Computed values

When Si dangling bond back-bonded to one Ge, one O and one Si near the interface of HfO2/SiO2 on Si0.75Ge0.25(001) pseudomorphically strained to Si (0.6 Å into the Si0.75Ge0.25 from interface 1, the upper (001) face of Si0.75Ge0.25 against SiO2, total charge 0, reaction: Si-H + H′2 → Si-H′ + HH′) is calculated with DFT-r2SCAN (remark: one path at one site in one model; the same calculation in HSE06 missed its lab check), the reaction energy, ΔE is -0.34 eV.
We ran transition-state theory on r2SCAN+rVV10 on the etch step *ReO2 + *O → ReO3(g) (the Re is an adatom, and takes O from the terrace) on Re(0001) with 1.0 O per nm² on its terrace (1.05 nm² cell) (remark: not checked against measurements; a higher saddle may lie on the way; the products lie above the transition state) and found that its log10 of the rate constant of the barrier-crossing step at 25 °C, with k in s⁻¹ is -8.9, its log10 of the rate constant of the barrier-crossing step at 250 °C, with k in s⁻¹ is 0.5 and its log10 of the rate constant of the barrier-crossing step at 600 °C, with k in s⁻¹ is 5.5.
We ran PBEsol (partly with r2SCAN force constants) + T-matrix and Boltzmann transport on a gallium substitutional on zinc in zincite (zinc oxide) (defects of charge +1 at 1×10²⁰ cm⁻³, no scattering by free electrons or holes, mean over crystal directions) (remark: the same calculation in r2SCAN missed its lab check on dopants that give free carriers) and found that its lattice thermal conductivity at 300 K with defect scattering from the mass difference only is 46.3 W/(m K).
We ran PBEsol on r2SCAN geometries on a cobalt substitutional on aluminum in ruthenium aluminide (RuAl) in Pm-3m (remark: not checked against measurements) and found that its solution energy of Co relative to bulk Co and bulk Al is 2.02 eV.
We ran ωB97X-D3(BJ) on an intermediate in the gas-phase exchange of ligands between MoI4 and Al(CH3)2Cl to give MoClI3 and Al(CH3)2I (S = 1, with both the original and the newly formed bonds) and found that its d(Al–I) for the bond formed by the reaction is 2.70 angstrom and its Mayer bond index of the Al-I bond that the reaction creates is 0.45.
We ran scalar-relativistic r2SCAN on an isolated system of one neutral calcium atom and one neutral platinum atom (most stable electronic state found within the spin-unrestricted approach) and found that its net unpaired electron count at an internuclear distance of 0.7 Å is 0.00, its net unpaired electron count at an internuclear distance of 0.8 Å is 0.00, its net unpaired electron count at an internuclear distance of 0.9 Å is 0.00, its net unpaired electron count at an internuclear distance of 1 Å is 0.00, its net unpaired electron count at an internuclear distance of 1.1 Å is 0.00 and its net unpaired electron count at an internuclear distance of 1.2 Å is 0.00.
When an isolated system of one neutral copper atom and one neutral rubidium atom (lowest electronic state found, head-on collision, vs. center-of-mass energy) is calculated with scalar-relativistic r2SCAN (remark: not checked against measurements), the apsis of the collision at 1000 eV is 0.594 angstrom and the apsis of the collision at 3000 eV is 0.413 angstrom.
When an O atom (bonded to 3 Ga; 2.67 Å from the defect) at an O vacancy holding two H (charge +2; as one H on metal and a hydroxyl; the missing O was bonded to 3 Ga; nearest metals Ga at 1.8 Å, Ga at 1.8 Å, Ga at 2.6 Å, Ga at 3.1 Å and Ga at 3.5 Å) in amorphous form of Ga2O3 is calculated with LAK on r2SCAN geometries (remark: such values missed their lab check; a learned potential made the glass), the ¹⁷O QCC (C_Q) is 5.90 MHz.
We ran r2SCAN with HSE06 band edges on interstitial boron in magnesium aluminate spinel (at the chemical-potential limit giving the lowest formation energy, Δμ(B) = -0.02 eV (elemental reference)) (remark: a lower state may be missing; not checked against measurements) and found that its ΔE_f(q = +2) with the Fermi energy at the VBM is -2.51 eV, its ΔE_f(q = +1) with the Fermi energy at the VBM is 1.86 eV, its ΔE_f(q = 0) with the Fermi energy at the VBM is 7.14 eV, its ΔE_f(q = -1) with the Fermi energy at the VBM is 12.99 eV and its ΔE_f(q = -2) with the Fermi energy at the VBM is 19.94 eV.
When an Ti-terminated rock-salt TiN(111) barrier layer of 7 atomic planes between bcc Mo(110) leads (ordered bottom → top, 10:9:10 lateral supercell, strained ≤0.9%, close-packed directions in parallel) is calculated with DFT-PBEsol (remark: the same calculation in r2SCAN missed its lab check; an idealized interface), the W_ad between the TiN and the upper Mo is 5.21 J/m².
When gaseous ZnCl2(SMe2)⁻ (doublet, anion of: dichloro(dimethyl sulfide)zinc) is calculated with ωB97X-D3(BJ), the maximum Hirshfeld atomic spin population for Cl is 0.08 and the Hirshfeld spin population on the dimethyl sulfide ligand is 0.09.
We ran r2SCAN with semicore states on an O atom (bonded to 1 In and 2 Zn at 1.88 to 2.09 Å) in amorphous In-Ga-Zn oxide (In:Ga:Zn = 2:1:1) (defect-free, quenched sample 3) (remark: such values missed their lab check; a learned potential made the glass) and found that its ¹⁷O QCC (C_Q) is 4.10 MHz.
We ran scalar-relativistic MP2 on an isolated system of one neutral vanadium atom and one neutral krypton atom (lowest electronic state found, relative to the separated-atom limit) (remark: not checked against measurements; less sure, as one determinant describes the pair poorly) and found that its interaction energy at a separation of 1.5 Å is 17.21 eV.
We ran rev-vdW-DF2 on r2SCAN+rVV10 geometries on the reaction Si-CH3 + H2 → Si-H + CH4 of one molecule with one Si-CH3 bond in Si36N22C28H54 model of a-SiCN:H at 39 at% H (minimum over the sampled bonds of this type) (remark: the same calculation in r2SCAN+rVV10 missed its lab check on reaction energies; the glass is a bond-switching model) and found that its net reaction energy (zero at infinitely separated molecule and glass, byproduct evolved as free gas, exothermic negative) is -0.63 eV.
When the tetragonal (P42/nmc) phase of HfO2 doped with Nd on 6.25% of cation sites, with 1.56% of the O sites vacant for charge compensation (σ = 0, single SQS configuration, Hf30Nd2O63) is calculated with DFT-r2SCAN (remark: the same calculation in r2SCAN+rVV10 missed its lab check; the tetragonal cell is distorted, and is tetragonal only on average), the mean strain-clamped static permittivity, electronic plus ionic is 45.5, the minimum principal static dielectric constant (clamped, constant strain) is 25.2, the intermediate principal low-frequency dielectric constant at constant strain, ionic plus electronic is 34.8 and the largest principal static dielectric constant at fixed strain is 76.6.
When a lead substitutional on silicon in α-quartz silica in P3_221 is calculated with r2SCAN with HSE06 band edges, the zero-phonon line for hole capture in charge state -1 is 4.64 eV, the Franck–Condon shift for hole capture at charge -1 is 1.22 eV, the mean energy of the phonons coupled to hole capture by a centre of charge -1 is 82 meV, the lower bound on the Huang–Rhys factor S for hole capture in charge state -1 is 14.9, the classical nonradiative hole-trapping barrier (defect charge -1 before capture) is 2.39 eV and the emission linewidth at 300 K for hole capture by the -1 charge state is 0.78 eV.